DFT results

KAmO2(CO3) (No. 194)
functional: r²SCAN
cell volume per atom: 13.9 Å³ per atom

TlNbF6 (Fm-3m)
functional: r²SCAN
formation energy relative to the convex hull: 32 meV atom⁻¹
E_coh: 4.79 eV per atom
crystallographic density Dx: 3.26 g cm⁻³
heat of formation with spin-orbit effects included: -3.042 eV per atom

Ga5As3Se3 (Pmm2)
functional: r2SCAN+rVV10
n-type DOS effective mass: 0.12 m_0
electron effective density of states (Nc) at 300 K: 1e+18 cm^-3
energy difference between the first and second conduction bands: 0.74 eV
effective mass of a hole (m*h): 0.86 m_0
effective hole mass for density of states calculations: 2.0 m_0
valence band effective density of states Nv at 300 K: 7e+19 cm^-3

LiMgPdSn-type TiFeCoSn
functional: r²SCAN
number of electrons in occupied 5s states per Sn atom: 1.3
Sn 5s-band center vs. EF (occupied states): -8.97 eV
number of electrons in occupied 5p states per Sn atom: 3.2
Sn 5p-band center vs. EF (occupied states): -4.12 eV

WCrPt14 (P4/mmm)
functional: r²SCAN
Bader volume averaged over W sites: 12.2 Å^3
Bader volume averaged over Cr sites: 9.2 Å^3
Bader volume averaged over Pt sites: 15.8 Å^3

Na2AgCaF6 (P1)
functional: HSE06
computed energy gap: 2.87 eV

In5Sb (No. 189)
functional: r²SCAN
ρλ along the worst axis: 9.25 ×10⁻¹⁶ Ω m²

YPtAu2 (I4/mmm)
functional: r²SCAN
DOS(EF): 0.35 per eV per atom

Sr2AgAl4Si3 (P-4m2)
functional: r²SCAN
Im ε_inter at ħω = 3 eV: 17
Im ε_inter at ħω = 5 eV: 6.1

calcium selenogallate (No. 66)
functional: r2SCAN+rVV10
n-type DOS effective mass: 0.37 m_0
electron effective density of states (Nc) at 300 K: 5.6e+18 cm^-3
energy difference between the first and second conduction bands: 0.89 eV
effective mass of a hole (m*h): 0.67 m_0
effective hole mass for density of states calculations: 1.3 m_0
valence band effective density of states Nv at 300 K: 3.9e+19 cm^-3

2H-La2Ni7
functional: r²SCAN
number of electrons in occupied 5d states per La atom: 2.6
La 5d-band center vs. EF (occupied states): -2.85 eV
number of electrons in occupied 4f states per La atom: 0.3
La 4f-band center vs. EF (occupied states): -1.86 eV
number of electrons in occupied 3d states per Ni atom: 8.8
Ni 3d-band center vs. EF (occupied states): -1.87 eV

ordered Hf0.5Ti0.5S2 (No. 12)
functional: r2SCAN+rVV10
B/G: 1.41
P-wave velocity VP: 4.08 km s⁻¹
shear-wave speed cs: 2.46 km s⁻¹
average sound velocity: 2.72 km s⁻¹
T_Debye: 294 K
minimum lattice thermal conductivity κ_min: 0.66 W/(m·K)

AgGaTe2 (P21/c)
functional: r2SCAN+rVV10
barycentre of the filled part of the Te 5s band referenced to the valence band edge Ev: -11.24 eV
number of electrons in occupied 5p states per Te atom: 4.4
barycentre of the filled part of the Te 5p band referenced to the valence band edge Ev: -2.72 eV

Pb5Bi2Te8 (No. 164)
functional: r2SCAN+rVV10
shortest Bi–Te bond length: 3.08 Å
shortest Pb–Te bond length: 3.23 Å

Sr2NiAuSn4 (No. 38)
functional: r²SCAN
Im ε_inter at ħω = 0.5 eV: 40
Im ε_inter at ħω = 0.75 eV: 28
Im ε_inter at ħω = 1 eV: 18
Im ε_inter at ħω = 1.25 eV: 15
Im ε_inter at ħω = 1.5 eV: 15
Im ε_inter at ħω = 2 eV: 15

Nb3B2S (No. 194)
functional: r²SCAN
Bader volume averaged over Nb sites: 12.6 Å^3
Bader volume averaged over B sites: 12.3 Å^3
Bader volume averaged over S sites: 18.7 Å^3